Simulation summary

* cubic Fr2NaYF6 [Fm-3m, no. 225]: DFT (r2SCAN) mean electron effective mass 0.40 m_e
* zinc-blende BeS [F-43m]: DFT (r2SCAN) mean electron effective mass 0.37 m_e
* hexagonal Na5AuP2 [P63/mmc, no. 194]: DFT (r2SCAN) mean electron effective mass 0.44 m_e
* monoclinic K3ErCl6 [P21/c, no. 14]: r2SCAN+rVV10 mean electron effective mass 2.10 m_e
* orthorhombic Sr2Fe(CN)2 [Ibam, no. 72]: DFT (r2SCAN) mean electron effective mass 2.10 m_e
* monoclinic Tl3Bi2NpS6 [C2/m, no. 12]: r2SCAN+rVV10 mean electron effective mass 0.29 m_e
* GaGeSe [R-3m]: r2SCAN+rVV10 mean electron effective mass 0.11 m_e
* CdC7H2O6·3H2O [P1]: DFT (r2SCAN) mean electron effective mass 5.90 m_e
* monoclinic BaZr2O5 [C2/m, no. 12]: DFT (r2SCAN) mean electron effective mass 1.30 m_e
* monoclinic NbOI2 (niobium oxide diiodide) [C2, no. 5]: r2SCAN+rVV10 mean electron effective mass 0.87 m_e
* monoclinic Ag5BiO4 [P21/c, no. 14]: DFT (r2SCAN) mean electron effective mass 2.60 m_e
* orthorhombic K2F3 [Imma, no. 74]: DFT (r2SCAN) mean electron effective mass 7.50 m_e